Calculations on the reaction MoCp2H2 → MoH(C5H5)2* + H* (MoCp2H2 = bis(cyclopentadienyl)dihydridomolybdenum) at a full inhibitor layer of acetic acid (bound by AcOH → C2H3O2* + ½ H2; 7.4 per nm²), less one molecule per cell, on clean (110) facet of W (cell footprint 1.48 nm², gas pressure set to 10 Pa) with transition-state theory on r2SCAN+rVV10 (remark: not checked against measurements; from a constrained structure, not a true saddle; its electronic state is in doubt; the inhibitors move aside, over an unknown barrier; with estimated vibrations) yield a log10 of the prefactor of the reaction from the adsorbed state in s⁻¹ (250 °C) of 12.2 and a log10 of the rate constant of the reaction from the adsorbed state in s⁻¹ (250 °C) of -18.9. With optB88-vdW//r2SCAN+rVV10, we obtain for the reaction [C4H9O3P]H* + HfCl4 → [C4H9O3P]HfCl3* + HCl at a full inhibitor layer of butylphosphonic acid (bound by BuPO3H2 + OH* → PC4H10O3* + H2O; 3.4 per nm²) on amorphous MoO3 with 4.1 OH/nm² (model of the native oxide on Mo) (A = 1.46 nm² per cell) (remark: not checked against measurements; from a constrained structure, not a true saddle; one patch of a glass that a learned potential made) a transition-state energy (relative to the separated reactants) of -1.10 eV. With r2SCAN meta-GGA, we obtain for the exchange of a host Rh atom with a neighboring Rh vacancy in RhSi (Pnma, orthorhombic) (2.84 Å hop along (-0.5, 0, -0.1) in fractional coordinates) (remark: not checked against measurements) an energy barrier of 2.63 eV. Calculations on an O vacancy holding one H (charge 0; as H on metal; the missing O was bonded to 2 In and 2 Zn; nearest metals Zn at 1.9 Å, In at 2.0 Å, Zn at 2.0 Å, In at 2.5 Å and In at 3.5 Å) in amorphous In-Ga-Zn-O (In:Ga:Zn = 2:1:3) with HSE06 on r2SCAN geometries (remark: not checked against measurements; a learned potential made the glass; it may ionize in a larger cell; this form is never the stable one in HSE06) yield a standard deviation of the whole ESR pattern from In, Ga and H hyperfine splittings of 563.8 mT, a standard deviation of the whole ESR pattern from In, Ga and H hyperfine splittings (without the nucleus that adds most) of 17.1 mT and a participation ratio of the spin (as a share of a cell of about 160 atoms) of 0.030. With RPBE, we obtain for the ZrN(100)-supported Ir_2 cluster (bare support) (before reaction with the surface) (remark: the same calculation in r2SCAN+rVV10 missed its lab check; the program warned about an electronic state) an energy of the heaped or upright form less the flat-lying form of 1.15 eV. With HSE06//r2SCAN+rVV10, we obtain for O/ML-MoS2 at 11.5 O per nm² (surface area of 1.40 nm² per cell) (remark: a rebuilt layer, which a real surface needn't reach) a highest occupied level of the slab (relative to vacuum) of -7.44 eV and a lowest unoccupied level of the slab (relative to vacuum) of -7.11 eV. Calculations on a defect pair of substitutional boron and interstitial hydrogen in Ge (at the measured lattice, charge 0, C3v symmetry, local vibrational mode: the highest of 4, mainly a stretch of B-H) with r2SCAN meta-GGA (remark: rough, as the stretch pulls hard on its neighbours) yield an isotope shift of the harmonic wavenumber (D in place of the defect's H) of -530.8 cm-1, a harmonic H/D wavenumber ratio (D in place of the defect's H) of 1.390 and an isotope shift of the harmonic wavenumber (¹⁰B in place of ¹¹B at the defect's B) of 2.9 cm-1. Calculations on Ir(111) surface alloy with 25 at.% Pd in the outermost layer with r2SCAN+rVV10 (remark: the added element's arrangement is assumed) yield a work function of 5.50 eV. With r2SCAN meta-GGA, we obtain for an O atom (bonded to 1 In, 1 Ga and 1 Zn at 1.81 to 2.05 Å) in amorphous InGaZnO4 of low density (4.75 g/cm³) (defect-free, quenched sample 8) (remark: such values missed their lab check; a learned potential made the glass) a quadrupole coupling C_Q of ¹⁷O of 5.99 MHz and a field-gradient asymmetry η of 0.12. Calculations on the isolated neutral Be–Be diatomic system (ΔE = E_pair − ΣE_atom, lowest electronic state identified) with scalar-relativistic PBE0 (remark: not checked against measurements) yield an interaction energy (0.05 Å apart) of 3515.4 eV, an interaction energy (0.07 Å apart) of 2280.0 eV, an interaction energy (0.1 Å apart) of 1402.3 eV, an interaction energy (0.125 Å apart) of 1018.9 eV, an interaction energy (0.15 Å apart) of 776.4 eV and an interaction energy (0.2 Å apart) of 490.5 eV. With r2SCAN meta-GGA, we obtain for C on Si's site next to a vacancy of Si in alpha-quartz SiO2 (P3221) (charge 0, atom: Si with 4 O at 1.59 to 1.70 Å, 1.6 Å from the defect) a Bader charge of Si (ground state) of 3.22 e and a change in the Bader charge of Si (from the perfect crystal) of -0.01 e. Calculations on an O atom (of a hydroxyl; neighbours In at 2.14 Å (which has 4 O), In at 2.25 Å (6 O), In at 2.40 Å (6 O); H at 0.990 Å; 0.99 Å from the defect) at interstitial H (charge +1; as a hydroxyl; nearest metals In at 2.6 Å, In at 2.7 Å, In at 2.8 Å, Ga at 2.8 Å and In at 3.0 Å) in amorphous In-Ga-Zn-O (In:Ga:Zn = 3:1:1) with r2SCAN with half a core hole (remark: such values missed their lab check; a learned potential made the glass) yield a shift of the onset of the O K-edge absorption (relative to the same atom without the defect) of 2.04 eV and a shift of the centroid of the O K-edge absorption (relative to the same atom without the defect) of 1.46 eV. With ωB97M-V/SMD//B3LYP-D4 with 12 explicit outer waters plus a DLPNO-CCSD(T) correction found without them, we obtain for the aqueous equilibrium [VO2(OH)2]⁻ + C2H4O2 ⇌ [VO2(C2H3O2)(OH)]⁻ + H2O (ligand, in any protonation state: acetate) (remark: not checked against measurements, and ωB97M-V/SMD's mean absolute error on binding constants is 1.8 log units; a large T1 diagnostic) a log10 of the equilibrium constant at 25 °C of 0.7. With HSE06 on r2SCAN+rVV10 geometries, we obtain for 6.25 cat.% W-doped tetragonal HfO2 (P42/nmc) with compensating vacancies on 3.12% of cation sites (cell and ions relaxed to zero stress, single Hf29W2O64 SQS cell) (remark: not checked against measurements; the tetragonal cell is distorted, and is tetragonal only on average) a calculated band gap (counting any defect levels) of 4.27 eV. With r2SCAN on r2SCAN+rVV10 geometries, we obtain for an F atom (bonded to W; F-W 1.90 Å) of intact adsorbed WF6 on bare (001) surface of C54-TiSi2 (coverage = 0.64/nm2) (remark: the thin slab distorts; the surface is metastable, as it has a lower form; at best metastable, as a reacted form is lower) a Bader charge of F (ground state) of -0.63 e, a Bader charge of F (with the core hole, counting its charge) of 0.02 e and an adsorbate's gain of Bader electrons with the core hole (which overstates the charge transfer) of 0.84. Calculations on vacancy-mediated oxygen diffusion on the nitrogen sublattice in AlN (path: the lowest for long-range travel within one plane, charge +2) with DD-r2SCAN (remark: the pair may not be bound; not checked against measurements) yield a migration barrier of 4.63 eV.